Simulation summary

Calculations on HfZrSi2O8 [Cmm2] with MACE-MPA-0+D3(BJ) (machine-learned potential) yield an E_f of -3.14 eV per atom.
Calculations on Al7PAs6 [R3m] with SevenNet-0 (machine-learned potential) yield a minimum optical phonon frequency ω_min at the Γ point (imaginary modes negative) of 40.93 cm⁻¹.
Calculations on ordered Ba0.5Ca0.5MnBi2 [P4mm] (+1% biaxial strain parallel to (100)) with DFT (PBE) (remark: not the ground state) yield a net magnetization of 1.00 Bohr magnetons per atom.
Calculations on Ta3NbC4 [I4/mmm] (-0.75% uniaxial strain along [100]) with DFT (PBEsol) yield an electronic density of states near the Fermi level (within about 0.2 eV) of 0.315 states/eV per atom, an energy relative to the unstrained structure of 1.664 meV/atom and a tension-positive uniaxial stress of -6.030 GPa.
With DFT-LDA, we obtain for Cu5NiSn2 [Pmm2] (-1.6% uniaxial strain parallel to [010]) an electronic density of states near the Fermi level (within about 0.2 eV) of 0.340 states/eV per atom.
Calculations on HfZrAs3Se [P4mm] with DFT-LDA yield an E_f of -0.99 eV per atom.
Calculations on Ba3B2As4 [P212121] with DFT (PBEsol) yield a calculated min. direct gap of 1.395 eV.
With DFT (PBEsol), we obtain for awaruite (Ni3Fe) (+2% biaxial strain parallel to (001)) a crystallographic density D_x of 8.941 g/cc, a mean distance to the closest neighbouring atom of 2.462 Å, a distance from nickel to the closest atom in its first coordination shell of 2.462 Å, a maximum first-shell bond length around nickel of 2.515 Å and a perpendicular strain ε_⊥ along the (001) normal of -2.323 %.
Calculations on Pd3NiGe2Si2 [Pm] with MACE-MPA-0 (machine-learned potential) (remark: without LO-TO splitting) yield a highest Γ-point phonon frequency of 338 cm⁻¹.
Calculations on AuAg2Cu2In7 [P2] (at a pressure of 6 GPa) with r2SCAN meta-GGA yield a calculated band gap of 0.00 eV.
Calculations on WMo [Cmmm] (-1% biaxial strain in the (100) plane) with DFT (PBE) yield an a-axis lattice constant of 3.197 Å, a cell length b of 4.441 Å, a unit-cell edge length c of 13.33 Å, a crystallographic density D_x of 14.72 g/cc, a mean distance to the closest neighbouring atom of 2.731 Å and a distance from molybdenum to the closest atom in its first coordination shell of 2.726 Å.
Calculations on In3AlP2As2 [Pmm2] (-1.5% biaxial strain in the (001) plane) with DFT (PBE) yield a V/N of 26.0 Å³ per atom.
With PET-OMAD-S (machine-learned potential), we obtain for TaNb2CN2 [P-6m2] (remark: without LO-TO splitting) a highest Γ-point phonon frequency of 658 cm⁻¹.
Calculations on rock-salt lanthanum antimonide [Fm-3m] (+2% biaxial strain parallel to (001)) with PET-OMat-S (machine-learned potential) (remark: without LO-TO splitting) yield a highest Γ-point phonon frequency of 116 cm⁻¹.
Calculations on FeCo2Pt [P2/m] (+2.25% shear deformation between [010] and [100]) with DFT (PBEsol) yield a mean distance to the closest neighbouring atom of 2.538 Å, a distance from cobalt to the closest atom in its first coordination shell of 2.538 Å and a maximum first-shell bond length around cobalt of 2.611 Å.
Calculations on AlB7P8 [Imm2] (at a pressure of 1.5 GPa) with optB88-vdW yield a V/N of 16.7 Å³ per atom.